Compound & Symmetry & experiment & Method & Result \\
\hline
YPd2Si2 & I4/mmm & - & DFT-r2SCAN & calculated density 7.01 g/cm³; energy relative to competing phases -70 meV atom⁻¹; E_coh per atom 5.31 eV per atom; total density of states (TDOS) at E_F 0.42 per eV per atom \\
SrMn4O8 & I4/m & - & DFT-r2SCAN & calculated density 5.28 g/cm³; energy relative to competing phases 63 meV atom⁻¹; E_coh per atom 5.11 eV per atom; total density of states (TDOS) at E_F 0.21 per eV per atom \\
dimorphite (As4S3) & - & density = 3.58 g/cm³ (dimorphite, measured density) & r2SCAN+rVV10 & calculated density 3.60 g/cm³; energy relative to competing phases 14 meV atom⁻¹; E_coh per atom 3.19 eV per atom \\
In8SbAs7 & F-43m & - & r2SCAN+rVV10 & calculated density 5.62 g/cm³; energy relative to competing phases 12 meV atom⁻¹; E_coh per atom 3.17 eV per atom; total density of states (TDOS) at E_F 0.00 per eV per atom \\